{"formula": "Ag2Rh3Zn", "sg": "P4/mmm", "xc": "WC", "net moment [μB/atom]": 0.09}
{"formula": "BaCoNiSb2", "sg": "I-4m2", "xc": "LDA", "net moment [μB/atom]": 0.14}
{"formula": "Mn3HgSTe3", "sg": "No. 38", "case": "using the HgZn3STe3 cell parameters", "xc": "HSE06", "net moment [μB/atom]": 1.87}
{"formula": "CoCa2O3", "sg": "No. 164", "case": "using the Ca2MnO3 cell parameters", "xc": "PBEsol", "net moment [μB/atom]": 0.50}
{"formula": "PtRh2Cu3", "sg": "No. 156", "case": "using the Ru3Rh2Pt cell parameters", "xc": "PBEsol", "net moment [μB/atom]": 0.13}
{"formula": "MoFe2ScN", "sg": "P4/mmm", "case": "on the lattice of MoFe2GaN", "xc": "PBEsol", "net moment [μB/atom]": 0.10}
{"formula": "AuFePd2", "sg": "No. 123", "xc": "MN15-L", "net moment [μB/atom]": 0.95}
{"formula": "ZnCu4Er", "sg": "No. 216", "xc": "PBEsol", "net moment [μB/atom]": 0.44}
{"formula": "CoTeO", "sg": "P4/nmm", "xc": "PBEsol", "remark": "doubtful: the run may have ended in a false, metastable or unconverged electronic or spin state", "net moment [μB/atom]": 0.66}
{"formula": "SnZnMn", "sg": "No. 129", "case": "using the MnZnGe cell parameters", "xc": "r2SCAN", "net moment [μB/atom]": 1.04}
{"formula": "AuCo2Fe2Ti", "sg": "No. 44", "case": "+2% biaxial strain parallel to (001), zero out-of-plane strain", "xc": "MVS", "remark": "doubtful", "net moment [μB/atom]": 1.24}
{"formula": "Pt2MnTi", "sg": "No. 139", "xc": "LDA", "net moment [μB/atom]": 0.83}
{"formula": "Ti6CN5", "sg": "P-6m2", "xc": "PBEsol", "remark": "doubtful", "net moment [μB/atom]": 0.12}
{"formula": "HfCrSi2C4", "sg": "P3m1", "case": "on the lattice of HfMoSi2C4", "xc": "PBEsol", "net moment [μB/atom]": 0.23}
{"formula": "SnTlMn", "sg": "No. 107", "xc": "HSE06", "remark": "doubtful: it relaxed to a cell whose proportions differ from the given one's by over 8%", "net moment [μB/atom]": 1.46}
{"formula": "Mn5Si", "sg": "No. 65", "case": "at a pressure of 8 GPa", "xc": "OFR2", "net moment [μB/atom]": 0.49}
{"formula": "PdNiFe2", "sg": "No. 65", "xc": "MS0", "net moment [μB/atom]": 1.74}
{"formula": "C15 LaCo2", "sg": "Fd-3m", "xc": "HSE06", "net moment [μB/atom]": 0.65}
{"formula": "orthorhombic CuGeO3", "xc": "HISS", "remark": "not the ground state", "net moment [μB/atom]": 0.20}
{"formula": "Co3V2", "sg": "No. 139", "case": "at a pressure of 4 GPa", "xc": "PBEsol", "net moment [μB/atom]": 0.36}
{"formula": "Ir2VTaO8", "sg": "No. 71", "case": "biaxially strained by -0.5% in the (001) plane", "xc": "r²SCAN+rVV10", "net moment [μB/atom]": 0.05}
{"formula": "BaMn2Sn2", "sg": "I4/mmm", "case": "+2.25% shear strain between [100] and [001]", "xc": "r2SCAN", "net moment [μB/atom]": 0.00}
{"formula": "CuCo2Y2", "sg": "No. 71", "xc": "v2-sregTM", "net moment [μB/atom]": 0.12}
{"formula": "CuBi2CrO6", "sg": "C2/m", "xc": "HSE06", "net moment [μB/atom]": 0.30}